Computed values

compound  symmetry  functional  result  expt.
trigonal HgO  P3221  B3PW91  theoretical bandgap 3.00 eV  HgO (Pnma): band gap 2.19 eV (photoconductivity)
Rh3Sb  I4/mmm  PET-OMat-S (machine-learned potential)  Voigt–Reuss–Hill shear modulus 53.32 GPa; Hill Young's modulus EH 146.6 GPa; C11 231.4 GPa; C12 181.6 GPa; C13 168.1 GPa; C33 262.4 GPa  -